At the r2SCAN+rVV10 level, C4H8Br4STe in P-1 shows a nearest-neighbour C–H distance of 1.09 Å, a nearest-neighbour C–S distance of 1.83 Å, a nearest-neighbour Te–Br distance of 2.56 Å and a nearest-neighbour H–Br distance of 2.80 Å.
At the r²SCAN level, ZrPtH in P4/nmm shows a nearest-neighbour Zr–H distance of 2.13 Å and a nearest-neighbour Zr–Pt distance of 2.77 Å.
At the r²SCAN level, Sr₂RuTaO₆ in Fm3̄m shows a nearest-neighbour Ta–O distance of 1.97 Å, a nearest-neighbour Ru–O distance of 2.01 Å and a nearest-neighbour Sr–O distance of 2.82 Å.
At the r2SCAN+rVV10 level, Tl₃TeCl in C2/m shows a nearest-neighbour Tl–Cl distance of 3.03 Å and a nearest-neighbour Tl–Te distance of 3.13 Å.
According to r2SCAN+rVV10, KPdPuSe₃ in Cmcm has a nearest-neighbour Pd–Se distance of 2.51 Å, a nearest-neighbour Pu–Se distance of 2.83 Å and a nearest-neighbour K–Se distance of 3.30 Å.
At the r²SCAN level, W2N3 in Cm shows a nearest-neighbour W–N distance of 1.98 Å.
At the r²SCAN level, SrAsH in P2₁/m shows a nearest-neighbour As–H distance of 1.54 Å and a nearest-neighbour Sr–H distance of 2.73 Å.
At the r²SCAN level, La₇Ir₃ in P6₃mc shows a nearest-neighbour La–Ir distance of 2.89 Å.
According to r²SCAN, CrNi9Ge2 in P4/mmm has a nearest-neighbour Cr–Ni distance of 2.48 Å, a distance between nearest nickel atoms of 2.48 Å and a nearest-neighbour Ni–Ge distance of 2.50 Å.
According to r²SCAN, Sr₂Ca₆La in P6̄m2 has a distance between nearest calcium atoms of 3.72 Å, a nearest-neighbour Ca–La distance of 3.90 Å and a distance between nearest strontium atoms of 3.98 Å.
According to r2SCAN+rVV10, Ca6CuSb2 in P-62m has a nearest-neighbour Ca–Cu distance of 3.05 Å and a nearest-neighbour Ca–Sb distance of 3.18 Å.
According to r²SCAN, La3Ni3Bi in P63/m has a distance between nearest nickel atoms of 2.43 Å, a nearest-neighbour La–Ni distance of 2.82 Å and a nearest-neighbour La–Bi distance of 3.49 Å.
At the r2SCAN+rVV10 level, NaAgMgBr₄ in Imma shows a nearest-neighbour Mg–Br distance of 2.62 Å, a nearest-neighbour Ag–Br distance of 2.66 Å and a nearest-neighbour Na–Br distance of 2.84 Å.
At the r2SCAN+rVV10 level, C₁₈H₂₆ in P1̄ shows a nearest-neighbour C–H distance of 1.08 Å and a distance between nearest carbon atoms of 1.35 Å.
At the r²SCAN level, SrYNi₂P₂ in P6₃/mmc shows a nearest-neighbour Ni–P distance of 2.25 Å, a nearest-neighbour Y–Ni distance of 2.96 Å and a nearest-neighbour Sr–P distance of 3.18 Å.
According to r2SCAN+rVV10, RbEuZnSe3 in Cmcm has a nearest-neighbour Zn–Se distance of 2.43 Å, a nearest-neighbour Eu–Se distance of 2.92 Å and a nearest-neighbour Rb–Se distance of 3.43 Å.
At the r2SCAN+rVV10 level, ordered Cs₀.₄Rb₀.₆H in C2/m shows a nearest-neighbour Rb–H distance of 2.72 Å and a nearest-neighbour Cs–H distance of 3.16 Å.
According to r²SCAN, YbAuAl in Pnma has a nearest-neighbour Au–Al distance of 2.64 Å and a nearest-neighbour Yb–Au distance of 3.00 Å.
According to r²SCAN, VRhIrPt in Pmmm has a nearest-neighbour Rh–Pt distance of 2.68 Å and a nearest-neighbour V–Ir distance of 2.68 Å.
According to r²SCAN, cubic Laves phase SrRh₂ has a distance between nearest rhodium atoms of 2.72 Å and a nearest-neighbour Sr–Rh distance of 3.19 Å.
At the r²SCAN level, La₄ScZn in P4/mmm shows a nearest-neighbour La–Zn distance of 3.22 Å and a nearest-neighbour La–Sc distance of 3.55 Å.
At the r²SCAN level, Ni₂S₃ (dinickel trisulfide) in R3̄ shows a nearest-neighbour Ni–S distance of 2.27 Å.
According to r2SCAN+U, MnPdO₄ in P2₁/c has a nearest-neighbour Mn–O distance of 1.87 Å and a nearest-neighbour Pd–O distance of 1.96 Å.
At the r²SCAN level, YSc₃Pt₂ in Pmc2₁ shows a nearest-neighbour Sc–Pt distance of 2.67 Å and a nearest-neighbour Y–Pt distance of 2.81 Å.
At the r²SCAN level, NiZrS₂ in Pnma shows a nearest-neighbour Ni–S distance of 2.22 Å and a nearest-neighbour Zr–S distance of 2.54 Å.
At the r²SCAN level, KAgHfS₃ in P2₁/m shows a nearest-neighbour Ag–S distance of 2.47 Å, a nearest-neighbour Hf–S distance of 2.50 Å and a nearest-neighbour K–S distance of 3.20 Å.
At the r²SCAN level, CaBi₂InO₆ in R3 shows a nearest-neighbour In–O distance of 2.14 Å, a nearest-neighbour Bi–O distance of 2.27 Å and a nearest-neighbour Ca–O distance of 2.31 Å.
At the r²SCAN level, AgScPaS4 in Imma shows a nearest-neighbour Ag–S distance of 2.56 Å, a nearest-neighbour Sc–S distance of 2.60 Å and a nearest-neighbour Pa–S distance of 2.72 Å.
At the r²SCAN level, HfPd₂Cu in Pmmn shows a nearest-neighbour Hf–Pd distance of 2.71 Å and a nearest-neighbour Pd–Cu distance of 2.73 Å.
At the r²SCAN level, Zr₃Ru₅Si₂ in P4/mbm shows a nearest-neighbour Ru–Si distance of 2.34 Å, a nearest-neighbour Zr–Ru distance of 2.74 Å and a nearest-neighbour Zr–Si distance of 2.80 Å.
According to r²SCAN, ZrCoPtZn in F4̄3m has a nearest-neighbour Co–Zn distance of 2.71 Å, a nearest-neighbour Zr–Co distance of 2.71 Å and a nearest-neighbour Zr–Pt distance of 2.71 Å.
According to r²SCAN, Rh₅Ir₂Pt₅ in C2/m has a nearest-neighbour Rh–Pt distance of 2.70 Å, a nearest-neighbour Rh–Ir distance of 2.71 Å and a distance between nearest platinum atoms of 2.73 Å.